{"formula": "ordered Hf₀.₅Zr₀.₅O₂", "sg": "Pc", "case": "C-W pair (C(O)–W(Hf)), orthorhombic (polar), (001) planes occupied alternately by Hf and Zr, defect charge -2, O site with CN = 4, C1 local symmetry", "xc": "DFT-r2SCAN", "bond length C-W (at the defect) [Å]": 1.869, "net spin moment [μB]": 0}